Simulation summary

PBEsol gives a L10 NiFe(110) slab (7.0 Å film) a net spin moment of 1.72 μ_B/atom. MACE-MPA-0 (machine-learned potential) gives monoclinic Pd2CdHg3Al2 [No. 6] a ΔE_f of -0.20 eV atom⁻¹. PBE+D3 predicts that rhombohedral InGaSeTe [No. 160] has a mean atomic volume of 30.6 Å³ per atom. r2SCAN+rVV10 gives Pb5S2Se3 [C2/m] (remark: doubtful: it includes the strain energy of another functional's geometry) a ΔE_f of -0.69 eV atom⁻¹.